(010) AuSrSbTe3 surface [P21/m], 4.4 Å film by DFT-r2SCAN => ionization potential 5.0 eV
(11-20) CdBeSSe surface [P3m1], 13.3 Å film by r2SCAN+rVV10 => ionization potential 5.4 eV
Sb6S3Se2Te4 [Cm], 2D sheet, 2 layers by r2SCAN+rVV10 (remark: doubtful) => ionization potential 5.0 eV
indium aluminum antimonide In2AlSb3 [Imm2], (010) facet, 20.3 Å film by DFT-HSE06 => ionization potential 4.9 eV
potassium metathioborate (KBS2) [R-3c], (11-20) facet, 7.8 Å film by PBEsol+D3(BJ) => ionization potential 3.7 eV
Rb2CdF2Cl2, (100) film, about 9 Å thick (on the ordered crystal's own axes) by DFT-HSE06 => ionization potential 7.1 eV
SnZnSe2 [P63mc], sheet, 3 layers by HISS (remark: doubtful) => ionization potential 7.0 eV
barium gold phosphide Ba2AuP [Fm-3m], (110) facet, 8.3 Å film by DFT-r2SCAN => ionization potential 3.0 eV
hafnium tin sulfide Hf4SnS10 [C2/m], 2D sheet, 1 layer by r2SCAN+D3(BJ) => ionization potential 6.8 eV
NbS2Br2, 2D sheet by DFT-r2SCAN => ionization potential 5.9 eV
BaMgY2O5 [Immm], (100) surface, 3.8 Å film by DFT-HSE06 => ionization potential 5.1 eV
Sb4S2SeTe3 [Cm], 2D sheet, 2 layers by DFT (LDA) (remark: doubtful) => ionization potential 6.0 eV
monoclinic AlNbO4 [C2/m], (110) surface, 7.2 Å film by DFT-r2SCAN => ionization potential 7.4 eV
(100) perovskite zinc metagermanate surface [Pnma], 7.6 Å film by vdW-DF-C09 => ionization potential 6.5 eV
SbGaSe2Te [Pm], 2D sheet, 1 layer by r2SCAN+D3(BJ) (remark: doubtful) => ionization potential 5.8 eV
(010) NiPS surface [P21/c], 10.9 Å film by HSE12s => ionization potential 5.9 eV
hafnium tungstate (HfW2O8) [P-3m1], 2D sheet, 3 layers by DFT (LDA) => ionization potential 8.9 eV
(100) ordered CdSe0.6Te0.4 surface [I-4m2], 8.8 Å film by DFT-r2SCAN => ionization potential 5.7 eV
ordered WS1.5Te0.5, Se-on-S substitution (site 2 of 3) in a sheet, 16.7% Se by r2SCAN+rVV10 (remark: doubtful) => ionization potential 6.0 eV
(11-20) CuScOS surface [R-3m], 5.4 Å film by r2SCAN+rVV10 => ionization potential 4.4 eV
zinc(II) bromide (ZnBr2), neutral Zn on the Br site in a sheet, 36-atom cell by DFT-r2SCAN (remark: doubtful) => ionization potential 5.3 eV
RbSbO2 [C2/c], (001) surface, 7.0 Å film by HSE12s+SOC => ionization potential 5.0 eV
(11-20) ordered Cd0.8Hg0.2Se surface [R3m], 6.5 Å film by HSEsol => ionization potential 6.1 eV
cadmium monosulfide (CdS) [R3m], (11-20) facet, 8.2 Å film by N12-SX => ionization potential 6.6 eV; vs lab value: CdS (P63mc): ionisation energy 7.21 eV
(001) wolframite-type gallium orthoniobate surface, 7.4 Å film by DFT-HSE06 => ionization potential 7.8 eV
rubidium lithium mercury fluoride RbLiHgF6 [P312], (11-20) facet, 10.8 Å film by DFT-PBEsol => ionization potential 7.9 eV
SrGe2I6, neutral Ge-on-I antisite (next to 1 Ge and 2 Sr) in a sheet, 27-atom cell by HSE12s (remark: doubtful) => ionization potential 5.8 eV
silver gallate (AgGaO2) [Pna21], (100) facet, 13.6 Å film by SCAN+rVV10 => ionization potential 5.7 eV
(11-20) ScSH surface [P-6m2], 5.2 Å film by DFT-PBEsol => ionization potential 4.6 eV
francium sodium phosphide FrNa2P [Pmmn], (100) facet, 5.0 Å film by DFT-HSE06 => ionization potential 2.4 eV
strontium zinc silicide SrZnSi [P63/mmc], (11-20) facet, 8.5 Å film by optB86b-vdW => ionization potential 3.7 eV
(010) La4N2O3 surface [C2/m], 5.5 Å film by DFT (LDA) => ionization potential 3.1 eV